1. Sr2Ca2Bi2Se (I4/mmm): r²SCAN+rVV10 formation energy -1.38 eV/atom
2. FeIn4 (Im-3m): r2SCAN formation energy 0.03 eV/atom
3. ordered Mg0.6Zn0.4Se0.2Te0.1S0.7 (#6): PBEsol formation energy -1.02 eV/atom
4. Sc3Pd4Zn2 (C2/m): LDA (remark: doubtful: it includes the strain energy of another functional's geometry) formation energy -0.76 eV/atom
5. Ga5RuU (#123): LDA (remark: not the ground state; doubtful) formation energy -0.31 eV/atom
6. Cu2SiTe3 (#8), Cm order: LDA (remark: doubtful: it includes the strain energy of another functional's geometry) formation energy 0.15 eV/atom
7. Pt3NiCaS5O3 (#8): BLYP (remark: not the ground state; doubtful: it includes the strain energy of another functional's geometry) formation energy -0.65 eV/atom
8. Hf3SSeTe4 (P3m1): LDA (remark: doubtful: it includes the strain energy of another functional's geometry) formation energy -1.02 eV/atom
9. AgAu7 (#225): PET-OMat-S (machine-learned potential) formation energy -0.03 eV/atom
10. Bi2SnBa2 (#71): MACE-MPA-0 (machine-learned potential) formation energy -0.72 eV/atom
11. Sn4CuPd (#123): r2SCAN formation energy -0.13 eV/atom
12. Al3PtTi2 (#65): MACE-MPA-0 (machine-learned potential) formation energy -0.68 eV/atom
13. Sc2Te3 (#70): vdW-DF3-opt2 formation energy -1.26 eV/atom
14. ordered Sn0.5Ge0.125Si0.375 (#8): SevenNet-0 (machine-learned potential) formation energy 0.13 eV/atom
15. Pt8Zr (#139): PET-OMat-S (machine-learned potential) formation energy -0.52 eV/atom
16. MgPb3Se4 (#166): HSE06 formation energy -0.77 eV/atom
17. InKCs2H4 (#8): PBEsol formation energy -0.17 eV/atom
18. Rh2SrS6 (#162): PET-OMAD-S (machine-learned potential) formation energy -0.59 eV/atom
19. Cd4Rh2Mn (#123): PBEsol formation energy 0.07 eV/atom
20. Ga7P3AsSb3 (#44): r2SCAN (remark: doubtful: it includes the strain energy of another functional's geometry) formation energy 0.06 eV/atom
21. SnSi6C3 (#160): HSE06 (remark: doubtful: it includes the strain energy of another functional's geometry) formation energy 0.24 eV/atom
22. ordered Mg0.125Zn0.875S (#121): PET-OMat-S+D3(BJ) (machine-learned potential) formation energy -0.95 eV/atom
23. GaAu3Mn (#11), spins ferromagnetic: HSE06 formation energy -0.27 eV/atom
24. AgCu3Zr2Si4 (#21): PBEsol formation energy -0.45 eV/atom
25. Sr5CaO6 (C2/m): MACE-MPA-0 (machine-learned potential) formation energy -2.88 eV/atom
26. NiBa2F6 (#139): r2SCAN formation energy -3.57 eV/atom
27. Co7Mo3W2Ta (#160): r2SCAN formation energy 0.05 eV/atom
28. Ni8N (#225), spins ferromagnetic: PBEsol formation energy 0.01 eV/atom
29. MgC12, sheet: r2SCAN formation energy 0.04 eV/atom
30. Ti3SiC (#63): r²SCAN+SOC formation energy -0.90 eV/atom
31. Fe3Al3Si (R-3m): PBEsol formation energy -0.36 eV/atom
32. Cr2K2B2O7 (#1): PBE+U formation energy -2.35 eV/atom